Computed values

formula  symmetry  case  theory  result
tetragonal NiCo3Si8  I4/mmm, #139  Ge_Si, 12.5% Ge substitution  DFT-PBEsol  length of lattice vector a 5.362 angstrom; lattice parameter c 10.68 angstrom; average bond length at the dopant site (4 nearest neighbors) 2.351 angstrom; ΔV/V (per-atom volumes) 1.806 %
Ti2P  P31m  Sb substituting for P (site 2 of 2), 1 in 9  DFT-PBEsol  length of lattice vector a 6.641 angstrom; lattice parameter c 3.476 angstrom; average bond length at the dopant site (9 nearest neighbors) 2.729 angstrom; ΔV/V (per-atom volumes) 2.971 %